First-principles data

## HgMg4Te5 (I-4)
GGA-PBEsol results
formation energy from the elements: -0.68 eV/atom

## NbVO4(110) surface (I4_1md), t_film = 7.0 Å
GGA-PBEsol results
average nearest-neighbour interatomic distance: 1.879 Å
slab thickness d between the centres of the outermost atoms: 6.671 Å
smallest interatomic separation: 1.820 Å

## TaMoSSe3 (P3m1), neutral Se-on-S antisite, 24-atom cell, from the pure elements
PBE+D3(BJ) results
E_f: 0.58 eV

## HfTi3O8 (Immm), Sn substituting for Ti (site 1 of 2), 1 in 9
GGA-PBE results
computed maximum gap around the Fermi energy: 2.027 eV
computed gap between the highest occupied and lowest unoccupied levels: 2.027 eV

## Hg5Se4Te(100) surface (I-4m2), t_film = 4.4 Å
PBEsol+D3 results
E_vac − E_CBM: 3.96 eV

## GaVC2(11-20) surface (R3m), t_film = 6.5 Å
LDA results
E_vac − E_CBM: 4.16 eV

## TaSiC2 (P3m1), Si-site Al (site 3 of 3), 16.7% Al substitution
GGA-PBEsol results
D(E) averaged from about 0.4 eV below to about 0.4 eV above E_F: 0.314 states/eV per atom

## Cu12Sn2SiGe (Fmm2)
GGA-PBE results
average volume per atom: 13.6 Å3/atom

## Ga2AlAs2Sb (Pmn21), P substituting for Sb, 1 in 4
GGA-PBEsol results
computed maximum gap around the Fermi energy: 0.420 eV
computed gap between the highest occupied and lowest unoccupied levels: 0.420 eV

## TaTiHf4Nb2Si8 (Cmmm)
PET-OMAD-S (machine-learned potential) results
θ_D^el: 304.9 K

## GeHfO4(10-10) surface (P6_3mc), t_film = 5.2 Å
r²SCAN results
remark: doubtful
smallest interatomic separation: 1.650 Å

## Hf3S4Se2, Zr substituting for Hf (next to 5 S and 1 Se) in a sheet, 1 in 9
GGA-PBEsol results
computed maximum gap around the Fermi energy: 0.677 eV
computed gap between the highest occupied and lowest unoccupied levels: 0.677 eV

## ScAl3N4 (Cm), Sc-site Ca (site 2 of 2), site fraction 1/4
GGA-PBE results
unit-cell parameter a: 21.28 Å
cell parameter along the b axis: 3.237 Å
unit-cell parameter c: 5.645 Å
average bond length at the dopant site (4 nearest neighbors): 2.215 Å
volume change per atom: 1.554 %

## Co2NiSi6(100) surface (Immm), t_film = 7.6 Å
GGA-PBE results
D(E) averaged from about 0.2 eV below to about 0.2 eV above E_F: 0.540 states/eV per atom

## ScGa3Al2N6 (P3m1), Ga-site Ge (site 1 of 3), site fraction 1/9
LDA results
remark: doubtful: the moment doesn't fit the electron count, so bands are partly filled on this k-mesh
total spin magnetic moment of the cell: 0.640 μB
maximum atom-resolved spin moment: 0.105 μB

## tetragonal barium titanium oxide, neutral Ba vacancy, supercell size: 30 atoms
GGA-PBE results
remark: doubtful: the moment doesn't fit the electron count, so bands are partly filled on this k-mesh
total spin magnetic moment of the cell: 0.541 μB
maximum atom-resolved spin moment: 0.053 μB

## β-GaAlO3 (C2/m), (100) surface, 17.9 Å film
LDA results
remark: doubtful: it includes the strain energy of another functional's geometry
E_surf: 0.76 J/m^2

## Pt2NiTe3(100) surface (C2/m), t_film = 8.3 Å
GGA-PBEsol results
computed electronic band gap: 0.00 eV

## InAlO3 (R3c)
GGA-PBEsol results
electron effective mass: 0.27 m_e

## MgBe3O4 (Cm), (010) surface, 5.7 Å film
SevenNet-l3i5 (machine-learned potential) results
E_surf: 0.78 J/m^2

## HfSi (hafnium monosilicide) (P6_3/mmc), (11-20) slab, t_film = 9.3 Å
GGA-PBEsol results
D(E) averaged from about 0.2 eV below to about 0.2 eV above E_F: 0.514 states/eV per atom

## MgCdSi2As4 (I-4)
r2SCAN+D3(BJ) results
remark: doubtful: it includes the strain energy of another functional's geometry
formation energy referenced to the I-42d phases of CdSiAs2 and MgSiAs2: -1.644 meV atom⁻¹

## InGaS2 (P3m1), ultrathin sheet, 2 layers thick
PBE+D3(BJ) results
computed electronic band gap: 1.54 eV

## bcc elemental iron(001) surface, t_film = 5.7 Å
GGA-PBEsol results
net magnetization: 2.78 μ_B/atom

## PbCdTe2 (R-3m), neutral Pb vacancy, supercell size: 28 atoms
r²SCAN results
remark: doubtful
D(E) averaged from about 0.4 eV below to about 0.4 eV above E_F: 0.293 states/eV per atom

## Sc2Ni2Sn(100) surface (P4/mbm), t_film = 7.1 Å
r²SCAN results
work function: 3.44 eV

## Ti2C (dititanium carbide) (Fd-3m)
GGA-PBEsol results
unit-cell parameter a: 8.550 Å
mass density: 4.580 g/cm³
average nearest-neighbour interatomic distance: 2.089 Å
smallest interatomic separation: 2.089 Å
observed: a = 8.6 Å (ordered carbon vacancies, 33 at.% C)

## B1 lithium chloride
PBE+D3(BJ) results
highest zone-center phonon frequency of the computed cell: 258.5 cm⁻¹

## CoAuIn2Al2 (R-3m), (11-20) surface, 6.3 Å film
GGA-PBE results
work function: 4.32 eV

## Si4C3Ge (Pmm2), Si-site Al (next to 2 C), site fraction 1/16
LDA results
remark: doubtful: it includes the strain energy of another functional's geometry
energy of substitution: -1.18 eV

## In (indium metal) (P6_3/mmc), (0001) slab, t_film = 8.3 Å
PBEsol+D3(BJ) results
work function: 3.90 eV
observed: In (I4/mmm): work function = 4.09 eV (polycrystal, photoelectric effect)

## CaZnO2 (P3m1), Ca-site Ag (site 1 of 3), site fraction 1/12
vdW-DF-C09 results
total spin magnetic moment of the cell: 1 μB
maximum atom-resolved spin moment: 0.326 μB